Simulation summary

Formula  System  Method  Remark  Longitudinal sound velocity v_33^D [km/s]
In-substituted wurtzite GaN (33.3% cation-site substitution)  0 GPa, Ga32In16N48 quasirandom supercell, single configuration  r2SCAN+rVV10  not checked against measurements  7.19
wurtzite GaN with germanium substituted on 6.25% of cation sites and a compensating cation-vacancy concentration of 2.08% of cation sites  0 GPa, Ga44Ge3N48 quasirandom supercell, single configuration  DFT (LDA)  not checked against measurements  8.00